DFT results

| Crystal | Space group | Functional | Result | experiment |
|---|---|---|---|---|
| Pb2Hg4CdF10 | P4/mmm | r2SCAN | density ρ 8.83 g/cm3; energy relative to the most stable decomposition products 27 meV per atom; crystal binding energy relative to isolated atoms 2.97 eV/atom | - |
| orthorhombic YIrAl | Pnma | r2SCAN | total magnetic moment per atom 0.00 μB/atom | - |
| rhombohedral Mg4ZnO5 | R-3m | r²SCANh | theoretical bandgap energy 5.23 eV | - |
| LiYF4 | Cmcm | PBE | density ρ 3.39 g/cm3; energy relative to the most stable decomposition products 110 meV per atom; crystal binding energy relative to isolated atoms 5.39 eV/atom | LiYF4 (scheelite, I41/a): density 3.99 g/cm³ |